DFT results

| crystal | symmetry | system | method | result |
|---|---|---|---|---|
| ZrNi4Cd | F-43m | interstitial C | r2SCAN | binding energy for single-C insertion -2.27 eV; ΔV_rel(C_i) 11.9 Å3; change in total magnetization of the cell upon insertion of one C atom 0.00 μB |
| CaCu5-type LaNi5 | - | C interstitial | r2SCAN | binding energy for single-C insertion -0.23 eV; ΔV_rel(C_i) 12.5 Å3; change in total magnetization of the cell upon insertion of one C atom -1.7 μB |
| WNi12Ge3 | Im-3m | C interstitial | PBEsol | binding energy for single-C insertion -1.68 eV; ΔV_rel(C_i) 8.5 Å3; change in total magnetization of the cell upon insertion of one C atom 0.00 μB |
| NbNi4As2 | P4_2/mnm | C interstitial | r2SCAN | binding energy for single-C insertion -2.04 eV; ΔV_rel(C_i) 8.6 Å3; change in total magnetization of the cell upon insertion of one C atom 0.00 μB |
| CaNi4Sb2 | I4/mcm | C interstitial | r2SCAN | binding energy for single-C insertion -2.22 eV; ΔV_rel(C_i) 11.5 Å3; change in total magnetization of the cell upon insertion of one C atom 0.00 μB |
| orthorhombic Ni3Sn2 | - | C interstitial | r2SCAN | binding energy for single-C insertion -2.22 eV; ΔV_rel(C_i) 11.0 Å3; change in total magnetization of the cell upon insertion of one C atom 0.00 μB |
| TaNi12Si3 | Im-3m | interstitial C | PBEsol | binding energy for single-C insertion -1.81 eV; ΔV_rel(C_i) 8.8 Å3; change in total magnetization of the cell upon insertion of one C atom 0.00 μB |
| Hf3Pd6In | P4/mmm | interstitial C | r2SCAN | binding energy for single-C insertion -0.84 eV; ΔV_rel(C_i) 9.2 Å3; change in total magnetization of the cell upon insertion of one C atom 0.00 μB |
| Hf3Pd5In | P4/nmm | C interstitial | r2SCAN | binding energy for single-C insertion 0.88 eV; ΔV_rel(C_i) 9.2 Å3; change in total magnetization of the cell upon insertion of one C atom 0.00 μB |
| Y10Ir3Pd27 | I4/m | C interstitial | r2SCAN | binding energy for single-C insertion 1.04 eV; ΔV_rel(C_i) 6.3 Å3; change in total magnetization of the cell upon insertion of one C atom 3.08 μB |
| TaNi12Ge3 | P4/mmm | C interstitial | r2SCAN | binding energy for single-C insertion -1.60 eV |
| Ni2Ge | Pnma | C interstitial | r2SCAN | binding energy for single-C insertion -2.81 eV; ΔV_rel(C_i) 8.9 Å3; change in total magnetization of the cell upon insertion of one C atom 0.00 μB |